First-principles data

Within r2SCAN with semicore states, a Ga atom (bonded to 5 O at 1.85 to 2.04 Å) in amorphous In-Ga-O with In:Ga = 1:5 (sample 3, generated by quenching, no defect introduced) (remark: such values missed their lab check; a learned potential made the glass) is found to have a ⁷¹Ga quadrupole coupling constant (C_Q) of 12.4 MHz. Within r2SCAN with semicore states, a Ga atom (bonded to 4 O at 1.82 to 1.87 Å) (the higher in coupling of 2 such) in amorphous Ga-Zn-O with Ga:Zn = 5:1 (sample 7, generated by quenching, no defect introduced) (remark: such values missed their lab check; a learned potential made the glass) is found to have a ⁷¹Ga quadrupole coupling constant (C_Q) of 19.5 MHz.